DFT results

Compound & Symmetry & Theory & Remark & Result \\
\hline
EuHfF7 & P21 & r²SCAN & - & Eu local moment 5.86 Bohr magnetons \\
FeCoSn4 & I422 & r²SCAN & - & total magnetic moment per atom 0.00 μB per atom \\
Sc2IrPdGa4 & Amm2 & r²SCAN & - & modulus of rigidity 48.5 GPa; Young's modulus 129 GPa; Poisson's ratio ν 0.33; calculated density 8.29 g/cc; K 124 GPa; A_U 1.1 \\
YCu2ScO4 & P-3m1 & r²SCAN & - & valence-band separation E_v1 − E_v2 0.00 eV \\
YSc3 & Pmm2 & r²SCAN & - & spontaneous magnetization 0.30 T; electron spin polarisation at ε_F -13 % \\
BaErAgS3 & C2/m & r²SCAN & - & shortest Ag–S bond length 2.57 angstrom; shortest Er–S bond length 2.73 angstrom; shortest Ba–S bond length 3.07 angstrom \\
RbRh3S5 & C2/m & r²SCAN & - & DOS effective mass m_d* of the conduction band 3.1 m_0; effective conduction band density of states (300 K) 1.4e+20 per cm³; energy of the next conduction band above the lowest one 0.12 eV; hole effective mass 2.5 m_0; hole density-of-states effective mass 4.5 m_0; N_V (300 K) 2.4e+20 per cm³ \\
Cs4Y3UTe8 & R-3m & r2SCAN+rVV10 & - & zz component of the Y electric-field-gradient tensor in its principal axis system 0.50 ×10²¹ V/m²; EFG asymmetry parameter η at the Y site 0.79 \\
Ti2NiPdCu2Ga2 & P-4m2 & r²SCAN & - & average interband ε₂ between 800 and 2500 nm 32 \\
FePd2 & I4/mmm & r²SCAN & - & spontaneous magnetization 1.09 T; electron spin polarisation at ε_F -53 % \\
Cs2MnNp2Se6 & C2/m & r2SCAN+rVV10 & - & shortest Mn–Se bond length 2.78 angstrom; shortest Np–Se bond length 2.83 angstrom; shortest Cs–Se bond length 3.58 angstrom \\
K2Mg2TeO6 & C2/m & r2SCAN shifted to the HSE06 gap & - & refractive index along c* at a wavelength of 589 nm 1.68; refractive index at 589 nm for light polarized along a 1.71; n_b(589 nm) 1.71 \\
Ti4C3N & Pm-3m & r²SCAN & - & interband ε_2 at 3 eV 17; interband ε_2 at 5 eV 11 \\
Li4TbDy3Te8 & R-3m & HSE06 & 4f levels left out & theoretical VBM–CBM gap 1.52 eV \\
Ag5AuSn & C2/c & r²SCAN & - & Ag 4d partial density of states at the Fermi level per eV per Ag atom 0.046; Au 5d partial density of states at the Fermi level per eV per Au atom 0.059; Sn 5s partial density of states at the Fermi level per eV per Sn atom 0.097; Sn 5p partial density of states at the Fermi level per eV per Sn atom 0.59 \\
Hf2Rh5Ge & Pbam & r²SCAN & - & ratio of absorption cross-section to particle volume for a small sphere suspended in water at wavelengths of 400 to 700 nm 8.9 μm²/μm³; ratio of absorption cross-section to particle volume for a small sphere suspended in water at wavelengths of 700 to 1350 nm 3.6 μm²/μm³ \\